Computed values

Calculations on Pb2TiHfO6 (Amm2) (at 1.5 GPa) with PBEsol yield a longest center-to-vertex distance in the O coordination polyhedron of 2.066 angstrom and a change in cell volume of -1.156 %.
Calculations on an isolated sheet of indium oxide chloride (InOCl) with optB88-vdW yield a lowest q = 0 optical phonon frequency ν$_{opt}$ (minus sign if imaginary) of 61.44 cm^-1.
Calculations on ordered Ba$_{0.5}$Sr$_{0.5}$As$_{2}$O$_{6}$ (No. 10) with MACE-MPA-0+D3(BJ) (machine-learned potential) yield a formation enthalpy of -2.00 eV per atom.
With r2SCAN, we obtain for PtCu (R-3m) (on the lattice of PtAu) a calculated band gap E$_{g}$ of 0.00 eV.
Calculations on ordered MgSi$_{0.5}$Ge$_{0.5}$O$_{3}$ (No. 146) with LDA yield a lattice parameter a of 4.821 angstrom, a c-axis length of 13.49 angstrom, a ρ$_{calc}$ of 4.501 g cm⁻³, an average nearest-neighbor distance of 1.840 angstrom, a distance from silicon to the closest atom in its first coordination shell of 1.764 angstrom and a longest center-to-vertex distance in the Si coordination polyhedron of 1.835 angstrom.
Calculations on PbZrO$_{2}$Se (No. 123) (at 5 GPa) with PET-OMat-S (machine-learned potential) yield a mean atomic volume of 18.4 A^3/atom.
With PBEsol, we obtain for FeCo$_{2}$Pd (No. 123) a mean atomic volume of 11.9 A^3/atom.
With PBEsol, we obtain for potassium metaarsenite (KAsO$_{2}$) (No. 57) ((100) biaxial strain, ε$_{∥}$ = +2%, ε$_{⊥}$ = 0) a static relative permittivity of 7.8.
Calculations on orthorhombic perovskite barium titanium oxide with PBE (remark: doubtful) yield a hole conductivity effective mass (directional harmonic mean) of 1.429 mₑ.
With PET-OMat-S (machine-learned potential), we obtain for monoclinic Cs2LaYZn2Te6 (C2/m) (-1% uniaxial strain along [001]) an E$_{strained}$ − E$_{unstrained}$ of 0.572 meV per atom and an axial stress under uniaxial loading (tensile positive) of -0.471 GPa.
Calculations on TiIn$_{3}$O$_{6}$ (No. 146) (uniaxial strain ε = +1.2% along [11$\bar{2}$0]) with SevenNet-l3i5 (machine-learned potential) yield an E$_{strained}$ − E$_{unstrained}$ of 0.793 meV per atom and an axial stress under uniaxial loading (tensile positive) of 1.669 GPa.
Calculations on BaSrTiPbO$_{6}$ (No. 25) (+2.4% isotropic strain within the (001) plane) with r2SCAN yield a mean atomic volume of 14.5 A^3/atom.